Simulation summary

Nb2N in P-31m, Cl trapped at a vacancy of Nb, Cl next to 5 Nb and 4 N / r²SCAN / nearest Cl–Nb separation 2.43 Å / nearest Cl–N separation 2.58 Å / off-centre distance of chlorine from the closest ideal niobium site (vacated) 1.01 Å
niobium carbide NbC in Fm$\bar{3}$m, chlorine at an interstitial site (Cl$_\text{i}$), alternative low-energy site, Cl kicks out a host C atom and occupies its site, coordinated by 6 Nb and 7 C, 0.12 Å from the nearest ideal C position, with host C displaced off-lattice / r²SCAN / nearest Cl–Nb separation 2.46 Å / nearest Cl–C separation 2.50 Å